Formula & Space group & System & Functional & Remark & Result \\
\hline
rhombohedral Ca₃ScCoO₆ & R3̄c & Ni substitutional on Co, 1 out of 4 & PBEsol+U & doubtful: the run may have ended in a false, metastable or unconverged electronic or spin state & net spin moment of the cell 13 μB; largest spin moment on one atom 2.953 μB \\
triclinic Fe₃Al₂Si₃ & P1̄ & Ta substitutional on Al (13-fold site), 1 out of 8 & r2SCAN+rVV10 & doubtful & net spin moment of the cell 2 μB; largest spin moment on one atom 1.042 μB \\
K2NiF4-type Ba₂ZrO₄ & - & vanadium substitutional on Zr, 1 out of 5 & DFT-r2SCAN & - & net spin moment of the cell 1 μB; largest spin moment on one atom 0.837 μB \\
PbBi3Fe3TiO12 & P1 & neutral O vacancy (site 11 of 12), 40-atom cell & r2SCAN+rVV10 & not the ground state & net spin moment of the cell 28 μB; largest spin moment on one atom 3.855 μB \\
monoclinic Cs₂SiS₃ & C2/m & neutral Si vacancy, 36-atom simulation cell & r2SCAN+rVV10 & - & net spin moment of the cell 2 μB; largest spin moment on one atom 0.482 μB \\
α-Sr2VO4 & I4/mmm & La substituting for Sr, 1 in 10 & DFT-HSE06 & - & net spin moment of the cell 6 μB; largest spin moment on one atom 1.427 μB \\
In3GaAl4P8 & P3m1 & neutral P vacancy (site 8 of 8), 48-atom cell & DFT-PBEsol & - & net spin moment of the cell 0.956 μB; largest spin moment on one atom 0.081 μB \\
Na3CrH6 & R-3 & Mn substituting for Cr, 1 in 7 & DFT (LDA) & - & net spin moment of the cell 20 μB; largest spin moment on one atom 2.804 μB \\
BaTiO3 & Pm & neutral O vacancy (next to 1 Ti), 30-atom cell & WC & doubtful: the moment doesn't fit the electron count, so bands are partly filled on this k-mesh & net spin moment of the cell 1.222 μB; largest spin moment on one atom 0.207 μB \\
tetragonal Fe₁₃Co₂Pt & P4/mmm & - & DFT-r2SCAN & - & net spin moment of the cell 39.52 μB; largest spin moment on one atom 2.924 μB \\
Ba2WO5 & Pnma & V substituting for W, 1 in 4 & TM & - & net spin moment of the cell 1 μB; largest spin moment on one atom 0.238 μB \\
gamma-Ge3N4 & Fd-3m & Rh substituting for Ge (4-fold site), 1 in 12 & DFT-HSE06 & doubtful & net spin moment of the cell 1 μB \\
zinc silicate phase II & - & Pd substitutional on Zn, 1 out of 12 & TASK & - & net spin moment of the cell 1.996 μB; largest spin moment on one atom 1.437 μB \\
2H-MoSe2 & P63/mmc & Sn substituting for Mo, 1 in 8 & HSE06+D3(BJ) & - & net spin moment of the cell 2 μB; largest spin moment on one atom 0.407 μB \\
Fr2PdH6 & Fm-3m & neutral H interstitial, 36-atom cell & MS0 & - & net spin moment of the cell 1 μB \\
monoclinic zirconium trisulfide (ZrS₃) & P2₁/m & Mn substitutional on S (site 1 of 3), 1 out of 24 & vdW-DF-C09 & doubtful: the moment doesn't fit the electron count, so bands are partly filled on this k-mesh & net spin moment of the cell 4.35 μB; largest spin moment on one atom 3.905 μB \\
CsH2I & Pmmn & Te substituting for I, 1 in 8 & DFT-r2SCAN & - & net spin moment of the cell 0.999 μB; largest spin moment on one atom 0.454 μB \\
tetragonal ReSTe & I4̄m2 & Co substitutional on Re, 1 out of 8 & DFT-PBEsol & doubtful & net spin moment of the cell 0.111 μB; largest spin moment on one atom 0.096 μB \\
chalcopyrite CuBS₂ & - & Se substitutional on Cu, 1 out of 8 & DFT (LDA) & doubtful & net spin moment of the cell 0.124 μB; largest spin moment on one atom 0.068 μB \\
V3MnGa2C2 & P3m1 & Cr substituting for Mn, 1 in 4 & DFT-r2SCAN & doubtful & net spin moment of the cell 11.69 μB \\
In3SbS6 & P21/m & Si substituting for Sb, 1 in 4 & r2SCAN+rVV10 & - & net spin moment of the cell 1 μB; largest spin moment on one atom 0.283 μB \\
monoclinic InGa₄AlSb₆ & P2 & neutral Sb vacancy (next to 4 Ga), 24-atom simulation cell & r2SCAN+rVV10 & doubtful & net spin moment of the cell 0.251 μB; largest spin moment on one atom 0.021 μB \\
tetragonal Cs₃MnI₅ & I4/mcm & neutral I vacancy (next to 6 Cs), 36-atom simulation cell & DFT-PBEsol & - & net spin moment of the cell 19 μB; largest spin moment on one atom 4.174 μB \\
monoclinic Cs₂AgNbSe₄ & C2/c & Sb substitutional on Se, 1 out of 16 & DFT-PBEsol & - & net spin moment of the cell 1 μB; largest spin moment on one atom 0.282 μB \\